Calculated properties

| crystal | symmetry | case | functional | result |
|---|---|---|---|---|
| CaLaPd4Ga2 | - | (11-20)-oriented slab, about 9 Å thick | vdW-DF-cx | work function 3.3 eV |
| TaNb5C3Se6 | Cm | - | HSE06+D3(BJ) | density of states within about 0.4 eV of the Fermi level 0.186 states/eV per atom; energy of mixing from Nb2CSe2 and Ta2CSe2 in the R-3m structure -1.909 meV/atom |